At the r²SCAN level, Ti5MoSi2 (P-4m2) (remark: doubtful) shows an intrinsic resistivity at 300 K of 128 μΩ·cm.